Calculated properties

r²SCAN+U predicts that LaMoO3 (Pnma) has a largest altermagnetic splitting between spin-up and spin-down bands of 0.16 eV, an avg. altermagnetic splitting ΔE_avg of 0.020 eV and an E(lowest non-altermagnetic order) − E(lowest altermagnetic order) of 11.0 meV per magnetic atom.
r²SCAN+U gives LiMnO2 (I4_1/a, tetragonal) a largest altermagnetic splitting between spin-up and spin-down bands of 0.49 eV, an avg. altermagnetic splitting ΔE_avg of 0.157 eV and an E(lowest non-altermagnetic order) − E(lowest altermagnetic order) of 3.8 meV per magnetic atom.
r²SCAN+U predicts that CuFeO2 (Pna2_1, orthorhombic) has a largest altermagnetic splitting between spin-up and spin-down bands of 0.11 eV, an avg. altermagnetic splitting ΔE_avg of 0.014 eV and an E(lowest non-altermagnetic order) − E(lowest altermagnetic order) of 52.1 meV per magnetic atom.
r2SCAN predicts that Au2ScCrS4 (C2/c, monoclinic) has a largest altermagnetic splitting between spin-up and spin-down bands of 0.25 eV, an avg. altermagnetic splitting ΔE_avg of 0.038 eV and an E(lowest non-altermagnetic order) − E(lowest altermagnetic order) of 1.1 meV per magnetic atom.
r²SCAN+U predicts that KMgMnF6 (Cccm, orthorhombic) has a largest altermagnetic splitting between spin-up and spin-down bands of 0.67 eV, an avg. altermagnetic splitting ΔE_avg of 0.065 eV and an E(lowest non-altermagnetic order) − E(lowest altermagnetic order) of 1.5 meV per magnetic atom.
r²SCAN+U gives schafarzikite-type CoAs2O4 a largest altermagnetic splitting between spin-up and spin-down bands of 0.21 eV, an avg. altermagnetic splitting ΔE_avg of 0.029 eV and an E(lowest non-altermagnetic order) − E(lowest altermagnetic order) of 2.7 meV per magnetic atom.
r2SCAN predicts that FeInO3 (Pna21) has a largest altermagnetic splitting between spin-up and spin-down bands of 0.06 eV, an avg. altermagnetic splitting ΔE_avg of 0.008 eV and an E(lowest non-altermagnetic order) − E(lowest altermagnetic order) of 2.8 meV per magnetic atom.